DFT results

RbKNaSb in F$\bar{4}$3m, #216, Sb-site Bi (Bi$_{\mathrm{Sb}}$), 1 in 8; OFR2 (remark: doubtful: it includes the strain energy of another functional's geometry); ΔE$_{sub}$: 0.18 eV
BaCaZnSe$_{3}$ in Cmcm, #63, Ba-site La (La$_{\mathrm{Ba}}$), 1 in 6; SevenNet-0 (machine-learned potential); ΔE$_{sub}$: -0.07 eV
LaRhGe$_{2}$ in Cmcm, #63, (001) face, 6.5 Å film; DFT-r2SCAN; mean density of states in a window of roughly ±0.2 eV centred on E$_{F}$: 0.510 states/eV per atom
ScAs in P63/mmc, Mg substituting for Sc, 1 in 16; SG4; mean density of states in a window of roughly ±0.4 eV centred on E$_{F}$: 0.193 states/eV per atom
LaIrAl$_{2}$ in Cmcm, #63, (001) face, 11.0 Å film; vdW-DF-C09; mean density of states in a window of roughly ±0.2 eV centred on E$_{F}$: 0.596 states/eV per atom
BaRh$_{2}$In in P6$_{3}$/mmc, #194; PET-OMat-S (machine-learned potential); incompressibility: 58 GPa
InScO$_{3}$ in R3m, #160; DFT-HSE06; calculated E$_{g}$ (direct): 3.782 eV
Mg$_{3}$HfAu$_{4}$ in P4/mmm, #123, (110) face, 6.9 Å film; DFT-PBEsol; surface energy γ: 1.15 J m-2
La$_{5}$Rh$_{2}$Au in Fmmm, #69, neutral antisite Au on the Rh sublattice (Au$_{\mathrm{Rh}}$) (site 1 of 2), 32-atom cell; DFT-r2SCAN; average outward displacement of the defect's nearest neighbors: 0.098 Å; largest host-atom relaxation distance: 0.227 Å
VTaO$_{4}$ in P2$_{1}$/c, #14; PBEsol+DMFT; maximum PM-phase persistent d-shell moment: 1.945 μB; largest equal-time local magnetic moment of any d shell: 2.154 μB
WMoC in P$\bar{3}$m1, #164, neutral antisite Mo on the W sublattice (Mo$_{\mathrm{W}}$), 24-atom cell; DFT-PBEsol; mean density of states in a window of roughly ±0.4 eV centred on E$_{F}$: 0.490 states/eV per atom
W2Ru4IrPt in Amm2; DFT-r2SCAN; formation energy per atom: -0.25 eV/atom